Computed values

r²SCAN run on La4N3F3 (space group No. 10), -1.5% isotropic strain within the (001) plane finished: E_strain = 2.829 meV per atom, average in-plane normal stress (+ tensile, − compressive) = -1.733 GPa
r²SCAN run on RuV2WO10 (space group Pmn21), +2% biaxial strain in the (001) plane finished: E_strain = 5.306 meV per atom, average in-plane normal stress (+ tensile, − compressive) = 2.730 GPa
PET-MAD-S 1.6 (machine-learned potential) run on tetragonal HfO2, +4.5% isotropic strain within the (001) plane finished: E_strain = 79.82 meV per atom, average in-plane normal stress (+ tensile, − compressive) = 23.88 GPa
PBE run on Ti2NbN3 (space group P-3m1), +2.4% biaxial strain in the (0001) plane (remark: doubtful) finished: E_strain = 14.43 meV per atom
MACE-MPA-0 (machine-learned potential) run on In6AlGaS8 (space group No. 38), +2.4% biaxial strain parallel to (010), zero out-of-plane strain finished: E_strain = 5.938 meV per atom, average in-plane normal stress (+ tensile, − compressive) = 1.393 GPa
PBE run on AgScSe2 (space group No. 141), -1% [110] uniaxial strain finished: E_strain = 0.383 meV per atom, σ (uniaxial, tension positive) = -0.542 GPa
r²SCAN run on ZrSi3O8 (space group No. 143), +0.8% [0001] uniaxial strain finished: E_strain = 0.442 meV per atom, σ (uniaxial, tension positive) = 1.164 GPa
MACE-MPA-0 (machine-learned potential) run on TaW2N3 (space group No. 190), +2.4% isotropic strain within the (0001) plane finished: E_strain = 26.26 meV per atom, average in-plane normal stress (+ tensile, − compressive) = 15.38 GPa